rev-vdW-DF2 predicts that the reaction Ta(N(CH3)2)2N* + H* → Ta(N(CH3)2)N* + HN(CH3)2* on N-terminated ε-TaN(10-11) (remark: the saddle is only one stage's, and another may be higher; DFT didn't follow the whole path) has a Ta-N distance in the transition state (breaking bond) of 2.83 Å, a N-H distance in the transition state (forming bond) of 1.05 Å, a magnitude of the transition state's imaginary frequency (rigid slab) of 179 cm-1, a net Bader charge on the adsorbate in the transition state of -0.41 e and a zero-point correction to the forward barrier of 0.09 eV.

rev-vdW-DF2 gives the reaction Ta((CH3)3CN)(N(CH3)2)3* → Ta(N(CH3)2)3* + (CH3)3CN* on Si-terminated TaSi2(10-12) a Ta-N distance in the transition state (breaking bond) of 3.10 Å, a magnitude of the transition state's imaginary frequency (rigid slab) of 62 cm-1, a net Bader charge on the adsorbate in the transition state of -1.71 e and a zero-point correction to the forward barrier of -0.05 eV.

rev-vdW-DF2 predicts that the reaction Ta(N(CH3)2)* + H* → Ta* + HN(CH3)2* on Al-terminated Al3Ta(110) (remark: the saddle is only one stage's, and another may be higher; DFT didn't follow the whole path) has a Ta-N distance in the transition state (breaking bond) of 2.94 Å, a N-H distance in the transition state (forming bond) of 1.03 Å, a magnitude of the transition state's imaginary frequency (rigid slab) of 93 cm-1, a net Bader charge on the adsorbate in the transition state of -0.55 e and a zero-point correction to the forward barrier of 0.17 eV.